Simulation summary

tetragonal Zr-Pt-Sn compound ZrPt₂Sn (space group P4₂/mmc, #131) | GGA-PBEsol | bulk modulus 136 GPa
tetragonal Y-Co-Ni-Sn compound Y₂CoNi₄Sn₃ (space group P-4m2, #115) | PET-OMat-S (machine-learned potential) | bulk modulus 100 GPa
tetragonal Cs₂InI₅ (cesium indium iodide) (space group P4/mmm, #123) | LDA | bulk modulus 14 GPa
L12 Ni3Ge (space group Pm-3m) | GGA-PBEsol | bulk modulus 217 GPa